* NiCu2Ti in F-43m: SevenNet-0 (machine-learned potential) formation energy from the elements -0.2 eV per atom
* WVGe2 in Pmm2: PET-OMAD-S (machine-learned potential) VRH shear modulus G 72.79 GPa, VRH Young's modulus 192.7 GPa, polycrystalline Poisson's ratio ν (Hill average) 0.324, polycrystalline longitudinal sound velocity 5.122 km/s, polycrystalline shear wave velocity 2.614 km/s, elastic-constant Debye temperature T_D 355.1 K
* GeSSe in P3m1: PBE+D3(BJ) elastic modulus C44 11.24 GPa
* LaAgSeTe in R3m: PET-MAD-S 1.6+D3(BJ) (machine-learned potential) (remark: doubtful: it relaxed to a cell whose proportions differ from the given one's by over 8%; without LO-TO splitting) top zone-centre optical mode 147 cm-1
* ZrTi2N3 in P-3m1: r2SCAN electronic density of states near the Fermi level (within about 0.2 eV) 0.353 states/eV per atom
* pyrite-type CdSe2 in Pa-3: PBEsol average volume per atom 24 Å3/atom
* SnGe2S3 in P-3m1: PET-MAD-S 1.6 (machine-learned potential) (remark: without LO-TO splitting) top zone-centre optical mode 233 cm-1
* Sr2HfRuO6 in C2/m, +2% equibiaxial strain in (001): r2SCAN net magnetization 0.2 μB/atom
* TiV2 in Fd-3m, uniaxially strained by +0.75% along [111]: PET-OMat-S (machine-learned potential) average volume per atom 15 Å3/atom
* FePdB2 in Amm2: SevenNet-0 (machine-learned potential) (remark: doubtful: it relaxed to a cell whose proportions differ from the given one's by over 8%) VRH shear modulus G 36.48 GPa, VRH Young's modulus 103.3 GPa, polycrystalline Poisson's ratio ν (Hill average) 0.416, polycrystalline longitudinal sound velocity 5.574 km/s, polycrystalline shear wave velocity 2.108 km/s, elastic-constant Debye temperature T_D 338.6 K
* GeSiC2 in P-6m2, (0001) in-plane biaxial strain of +1.5%, no out-of-plane cell relaxation: r²SCAN+rVV10 strain energy 13.56 meV per atom, average in-plane normal stress (+ tensile, − compressive) 9.322 GPa
* AlB3P4 in P-43m: LDA conduction-band effective mass 0.33 m0
* Mo2SeTe3, isolated sheet, uniaxial strain of -0.5% in the sheet plane, transverse to the shortest primitive vector: PBEsol (remark: doubtful) electron affinity χ 3.6 eV
* W2MoO9 in Cmmm, (001) in-plane biaxial strain of -2.25%, no out-of-plane cell relaxation: PBEsol calculated energy band gap 0.3 eV
* InGaO3 in R3c: PBE formation energy from the elements -1.7 eV per atom
* Ni8Ge3Si in Pmm2: AM05 electronic density of states near the Fermi level (within about 0.4 eV) 0.557 states/eV per atom